Compound, Symmetry, Case, Method, Remark, Result
zinc-blende boron phosphide, -, copper-on-boron substitution, HSE06, this method missed its lab check on levels, emission FWHM at 300 K for electron capture in charge state 0 0.25 eV
gas-phase reaction TaF3 → TaF2 + F, -, -, a collision-limit estimate on r²SCAN-D4//PBE0-D3(BJ) with Lindemann falloff, not checked against measurements; a ground state's spin is unsure; the products need a change of spin, "log10(k_max / s⁻¹) at 300 °C in 100 Pa N2, with k_max an upper bound on the rate constant -41.8"
RuAl, Pm-3m, "copper diffusing by the vacancy mechanism, substitutional on the Ru site, paired with a Ru vacancy, chemical potentials limited by the elemental phases or spontaneous vacancy formation, competing compounds neglected", PBEsol on r²SCAN geometries, the same calculation in r2SCAN missed its lab check; an upper bound; diffusion in real samples may be far faster, "Ea for diffusion, equilibrium cv, Ru-rich 4.07 eV; Ea for diffusion, equilibrium cv, Al-rich 2.82 eV"
TaSi2, P6_222, "Si lattice sites left vacant at random, concentration 9% on the silicon sublattice, 5.8 per 100 sites overall", LDA on PBEsol geometries, -, "g(EF), electronic density of states per atom at the Fermi level 0.34 states/(eV atom)"
amorphous SiO2 surface bearing 4.1 OH groups per nm², -, "reaction O-H* + Ru(EtCp)2 → O-Ru(EtCp)* + EtCpH (Ru(EtCp)2 = bis(ethylcyclopentadienyl)ruthenium) at a full inhibitor layer of butyl(dimethylamino)dimethylsilane (bound by SiMe2(nBu)(NMe2) + H* → SiC6H15* + C2H7N; 2.1 per nm²), less one molecule per cell,, 1.45 nm² slab cell, gas phase at 10 Pa", transition-state theory on HSE06-D3(BJ)//r²SCAN+rVV10, not checked against measurements; an unconfirmed saddle; one patch of a glass that a learned potential made; the slab has a lower form; with estimated vibrations, kB T² d ln k/dT for the reaction from the adsorbed state at 250 °C 2.26 eV; log10 of the forward rate constant from the adsorbed state (s⁻¹) at 250 °C -9.8; log10(k_rev/s⁻¹) at 250 °C 8.3; log10 of the reactive sticking probability at 250 °C -20.2
Cu2O(100) with 5.6 bridging OH/nm² (model of native copper oxide), -, "reaction O-[C4H12NSi]* + MoCl5 → O-MoCl4* + [C4H12NSi]Cl at a full inhibitor layer of bis(dimethylamino)dimethylsilane (bound by SiMe2(NMe2)2 + H* → SiC4H12N* + C2H7N; 1.4 per nm²), less one molecule per cell,, 1.43 nm² slab cell, gas phase at 10 Pa", transition-state theory on optB88-vdW//r²SCAN+rVV10, not checked against measurements; with estimated vibrations, "log10 of net reaction events per site per second at 250 °C, disregarding competing reactions -14.4; log10 of net reaction events per site per second at 400 °C, disregarding competing reactions -8.2; log10 of net reaction events per site per second at 550 °C, disregarding competing reactions -4.2"
non-crystalline InGaZnO4, -, "O atom (bonded to 1 In, 1 Ga and 2 Zn; 3.94 Å from the defect) at an O vacancy (charge +2; the missing O was bonded to 1 In and 3 Zn; nearest metals Zn at 2.0 Å, In at 2.2 Å, Zn at 2.4 Å, Zn at 2.7 Å and Zn at 3.3 Å)", LAK on r²SCAN geometries, "such values missed their lab check; a learned potential made the glass; includes a lasting rearrangement of the glass; the sign means little, as η is near 1", oxygen-17 quadrupolar coupling C_Q 2.58 MHz
initially bare TiN (100) (1.4 nm⁻² N → O), -, lateral cell area of 0.71 nm², r²SCAN+rVV10, -, "nbb,broken per simulation cell 0.0"
hydrogen interstitial (H_i) in a-In-Ga-Zn-O with In:Ga:Zn = 1:1:2, -, "q = +1, O–H group with O–Zn = 1.96, 2.00 Å, O–In = 2.29 Å, H···O = 1.52 Å to the next O", r²SCAN, a learned potential made the glass; this method's wavenumbers just missed their lab check, calculated harmonic O-H stretch frequency 2629 cm^-1; O–H distance 1.020 Å; QB(H) 0.63 e
"hydroxylated monoclinic HfO2(-111), with 2.3 terminal OH and 2.3 bridging OH per nm²", -, "surface Hf atom (bonded to 6 O, and to Cl of the adsorbate; 1.7 Å below the adsorbate-free surface's top heavy atom) beside the adsorbed product of the step O-H* + O-HfCl3* → (O)2HfCl2* + HCl (earlier: HfCl4 binds at O-H and loses Cl as HCl), coverage 0.76 per nm²", HSE06 ΔSCF on r²SCAN+rVV10 geometries, "its lab check passed, but had no case like this; the product may have lower forms; less sure for a transition metal in a compound", Hf 4f7/2 chemical shift referenced to the substrate's own Hf 4f7/2 line 0.39 eV
"W(NtBu)2(NMe2)2 adsorbed on hydroxylated bixbyite Y2O3(111), with 3.1 bridging OH per nm²", -, "coverage 0.52 × 10¹⁴ cm⁻², molecular state", HSE06-D3//r²SCAN+rVV10, not checked against measurements; a bond of the surface opens, adsorption energy (negative if bound) -2.39 eV
gas-phase ion-pair formation e⁻ + SiMe2Ph → SiMe2⁺ + Ph⁻ + e⁻, -, -, ωB97M-V//ωB97X-D3(BJ), not checked against measurements, thermochemical onset at 0 K 9.70 eV
wurtzite GaN, P63mc, "Ni on Ga's site, net spin 3 μB at charge 0 and 2 μB at charge -1", r²SCAN, such values missed their lab check, emission linewidth at 0 K for hole capture by the -1 charge state 0.39 eV
clean Ru(0001), -, "reaction [C5H6O2]H* + Ru(dmpd)2 → [C5H6O2]Ru(dmpd)* + Hdmpd (Ru(dmpd)2 = bis(2,4-dimethylpentadienyl)ruthenium) at a full inhibitor layer of acetylacetone (enol) (bound by Hacac → C5H7O2* + ½ H2; 2.5 per nm²), lateral cell area: 1.57 nm²", rev-vdW-DF2//r²SCAN+rVV10, not checked against measurements, "saddle-point energy relative to the isolated reactants 1.49 eV; energy barrier with respect to the adsorbed state 2.22 eV; reaction energy with the products still adsorbed, referenced to the separated reactants 0.66 eV; overall reaction energy, separated reactants to separated products 0.57 eV"
aqueous [FeF(H2O)5]²⁺ ion, -, "octahedral, S = 5/2", B3LYP-D4/C-PCM with no outer waters, -, bond distance R(Fe–F) 1.821 Å; shortest Fe–OH2 bond length 2.068 Å; longest Fe–O(aqua) distance 2.094 Å
baddeleyite (ZrO2), -, "carbon at an interstitial site (C(i)), charge +4, atom: O with 1 C at 1.29 Å and 3 Zr at 2.28 to 2.39 Å, 1.3 Å from the defect", r²SCAN, -, ground-state Bader charge of O -1.27 e; change in O Bader charge relative to the perfect crystal 0.03 e
reaction Ta(HN(CH3)2)(N(CH3)2)3(NH2)* → Ta(N(CH3)2)3(NH2)* + HN(CH3)2* on N-terminated ε-TaN(10-11), -, -, harmonic transition-state theory on optB88-vdW//rev-vdW-DF2, "the same calculation in rev-vdW-DF2 missed its lab check on barriers; only an estimate, as no saddle converged; a reactant or product has no intact minimum", "log10 of the reverse rate constant in s⁻¹ at 300 °C, per site at unit coverages -11.1"
Si–N bond cleavage by aqueous OH⁻ in the silicon nitride cluster model Si(NHSiH3)2(NH2)-NH2, -, "3 added explicit waters, c(etchant) = 1 mol/L, along the associative path", DLPNO-CCSD(T)/CBS//B3LYP-D4 plus ωB97M-V/SMD solvation, this method missed its lab check; ωB97M-V's Si-N barriers are far below those from measured etch rates, Gibbs free energy of activation ΔG‡ at 25 °C for the greatest climb from the reactants or any previously reached minimum 65.9 kJ mol⁻¹; per-bond log10 TST rate (rate in s⁻¹) for 1 M etchant at T = 25 °C 1.2
a-SiCN:H with 39 at.% H (modeled as Si36N22C28H54), -, "reaction Si-N + H2 → Si-H + H-N of one molecule with one Si-N bond, attack on Si (linked to 2 N, 2 C) with N leaving (linked to 1 H, 2 Si, at 121° and 123° to the breaking bond), for one representative linkage of 1.73 Å", r²SCAN+rVV10, the glass is a bond-switching model, zero-point vibrational energy correction for the pre-reactive complex with respect to the separated molecule and glass 0.07 eV; transition-state ΔZPE with respect to the free molecule and the bare glass 0.13 eV; zero-point vibrational energy correction to the reaction energy (isolated molecule and bare glass as reactants) 0.26 eV
clean W(110), -, "ordered monolayer of the sulfonic acid C10H5F17O3S (R-SO3H → RSO3* + ½ H2, R = 1H,1H,2H,2H-perfluorodecyl), 2.83 × 10¹⁴ molecules/cm², 1 per cell", optB88-vdW on rev-vdW-DF2 geometries, not checked against measurements, reaction energy per molecule relative to the uncoated surface and gas-phase molecules (negative = favorable) -3.58 eV
a single H adatom on Ni(111), -, -, transition-state theory on RPBE, "the same calculation in r2SCAN+rVV10 missed its lab check on barriers; only a scale, as the barrier is under 3 kT", single-path hopping rate in the most favorable direction at 400 °C 1.5e+12 s⁻¹
gaseous CuCp(OH), -, name: (cyclopentadienyl)(hydroxo)copper, ωB97X-D3(BJ), -, zero-point energy EZP 2.614 eV
SiH(CH3)3 adsorbate on Co(0001), -, -, detailed balance with unit sticking on rev-vdW-DF2, "this method missed its lab check on binding energies; some starts fell apart, so it may be short-lived", log10 k_des(200 °C) in s⁻¹ 11.3; log10 k_des(300 °C) in s⁻¹ 11.8; log10 k_des(400 °C) in s⁻¹ 12.2
the gas-phase dissociative ionization e⁻ + TiF4(PMe3) → TiF4 + PMe3⁺ + 2 e⁻, -, -, r²SCAN-D4//ωB97X-D3(BJ), not checked against measurements, thermochemical onset at 0 K 8.21 eV
MgO, -, substitutional bismuth on the magnesium site (Bi(Mg)), DD-RSH-CAM, a charge may not be stable, emission FWHM at 300 K for electron capture in charge state +2 0.84 eV
β-Ga2O3, -, "nitrogen–nitrogen defect pair (N(O)–N(O)), lowest-energy configuration for each charge state", DD-r²SCAN, not checked against measurements, "lowest principal value of the force dipole tensor at defect charge q = 0 (positive when it dilates the crystal) -8.5 eV; middle principal value of the elastic dipole tensor Pij at q = 0 (positive = expands the crystal) 6.6 eV; highest principal component of the elastic dipole tensor, P_max (charge state 0, positive for expansion of the host) 8.6 eV"
reaction Al(CH3)2(Cp)* → Al(CH3)2* + (Cp)* on Al-terminated θ-CuAl2(001), -, -, RPBE//rev-vdW-DF2, "DFT didn't follow the whole path; the reactant is unbound in this method, so this means little; the top lies below the separated reactants or products", reaction barrier measured from the adsorbed reactant -0.01 eV
MoP, P-6m2, "freestanding 1.12 nm (10-10) film, 8-atomic-layer slab with inequivalent surfaces, ordered N overlayer adsorbed on the P-terminated top at a coverage of 9.7 atoms nm⁻², current in the [1-210] direction at 300 K", PBEsol + non-self-consistent spin-orbit coupling on rescaled r²SCAN geometries, not checked against measurements, ballistic conductance per unit width at E − EF = -0.2 eV 9.81 G₀/nm; ballistic conductance per unit width at E − EF = -0.1 eV 9.15 G₀/nm; ballistic conductance per unit width at E − EF = +0.1 eV 8.32 G₀/nm; ballistic conductance per unit width at E − EF = +0.2 eV 8.13 G₀/nm
"boron-doped Al0.75Sc0.25N, rocksalt phase, doping level 8.33% of cation sites", -, "unstressed, disorder represented by a single Al32Sc12B4N48 quasirandom cell", HSE06 on r²SCAN+rVV10 geometries, this method missed its lab check, calculated band gap (counting any defect levels) 3.1 eV
clean InP(110) surface after uptake of 20.4 F atoms/nm², -, "reaction HF(g) → F(surface) + 1/2 H2(g), lateral cell area of 1.47 nm²", rev-vdW-DF2//r²SCAN+rVV10, "r2SCAN+rVV10 missed its lab check on metals; a rebuilt layer, which a real surface needn't reach", ΔEr averaged over coverage from 0 to this value -0.55 eV
amorphous indium gallium zinc oxide with an atomic ratio of In:Ga:Zn = 4:1:1, -, "Zn atom (bonded to 4 O; 3.83 Å from the defect) at interstitial H (charge +1; as a hydroxyl; nearest metals In at 2.7 Å, In at 2.8 Å, In at 2.9 Å, In at 3.0 Å and In at 3.1 Å)", r²SCAN, "not checked against measurements; a learned potential made the glass; includes a lasting rearrangement of the glass; without the cell's charged background, about 0.2 eV higher per unit of positive charge; with the core hole its sign may differ", "Zn 1s binding energy shift without final-state effects, relative to the Zn average in the defect-free film -0.31 eV; initial-state contribution to the Zn 1s binding energy shift, referenced to the same atom with no defect present -0.03 eV"
SF6 adsorbed on bare Ir(111), -, "coverage 0.98 per nm², intact", vdW-DF2, "the same calculation in r2SCAN+rVV10 missed its lab check; at best metastable, as a reacted form is lower in r2SCAN+rVV10", adsorption energy (negative if bound) -0.25 eV